Task: estimate the LAK on r²SCAN geometries result for a Ga atom (bonded to 5 O; 2.58 Å from the defect) at interstitial H (charge +1; as a hydroxyl; nearest metals Ga at 2.5 Å, Ga at 2.6 Å, Zn at 2.6 Å, In at 2.7 Å and Ga at 2.9 Å) in amorphous InGaZnO4 of low density (5.24 g/cm³) (remark: such values missed their lab check; a learned potential made the glass; the sign means little, as η is near 1).
Answer: ⁷¹Ga quadrupolar coupling constant C_Q -11.0 MHz